Computed values

| formula | space group | system | functional | remark | result | measured |
|---|---|---|---|---|---|---|
| ordered MnZr0.5Ti0.5O3 | R3 | +1.5% uniaxial strain along [1-100] | LDA+U | - | magnetization M 0.0 Bohr magnetons per atom | - |
| Al2InP2As | P3m1 | - | DFT (LDA) | - | average volume per atom 22 Å3/atom | - |
| ZrSi3O8 | C2 | - | DFT-PBEsol | - | effective mass of electrons 0.66 m₀ | - |
| Sc2YLaO6 | Cm | +2% biaxial strain in the (001) plane | SevenNet-0 (machine-learned potential) | - | average volume per atom 14 Å3/atom | - |
| ordered WS0.25Se1.75 | P3m1 | +2% biaxial strain in the (0001) plane, other dimensions held | PBE+D3(BJ) | - | calculated energy band gap 0.5 eV | - |
| CdGeNP | P3m1 | - | DFT (LDA) | doubtful: the gap is so narrow that the bands may be inverted | reciprocal of the direction-averaged inverse hole effective mass 0.118 m₀ | - |
| GeSi3O8 | Fmm2 | - | MACE-MPA-0 (machine-learned potential) | - | average volume per atom 19 Å3/atom | - |
| InSc4YN6 | Cm | -3% uniaxial strain along [010] | DFT (LDA) | - | effective mass of electrons 0.26 m₀ | - |
| SnGeSi2O8 | P2/m | -1.2% biaxial strain in the (001) plane | rigid-ion Morse (force field) | - | average volume per atom 9 Å3/atom | - |
| ZrHfAs3Se | P4mm | +3% biaxial strain in the (110) plane | DFT-PBE | - | calculated energy band gap 0.0 eV | - |
| Cu2Ni3Co2 | R3m | -2% biaxial strain in the (0001) plane | DFT-PBE | - | average volume per atom 11 Å3/atom | - |
| ordered Ta0.5Nb0.5Sb | Imm2 | +0.8% biaxial strain in the (100) plane | DFT-PBEsol | - | lattice constant a 3.642 Å; length of lattice vector b 3.735 Å; c lattice constant 12.19 Å; ρ_calc 10.37 g/cm3; mean nearest-neighbour (NN) spacing 2.773 Å; minimum distance from Nb to its nearest neighbors 2.768 Å | - |
| CdGa2Se4 | C2 | - | DFT-PBEsol | - | calculated energy band gap 1.4 eV | CdGa2Se4 (defect chalcopyrite, I-4): band gap 2.43 eV (298 K) |
| CdZn3O4 | R3m | +0.75% biaxial strain in the (0001) plane | DFT-PBEsol | - | energy difference ΔE with respect to the unstrained lattice 0.779 meV/atom; avg. in-plane stress (+ = tension) 1.456 GPa | - |
| TiScN2 | Pmmn | +2% uniaxial strain along [010] | DFT-PBE | - | calculated energy band gap 0.0 eV | - |
| ordered ZnS0.25Se0.5Te0.25 | Pmm2 | - | Stillinger-Weber (force field) | - | average volume per atom 24 Å3/atom | - |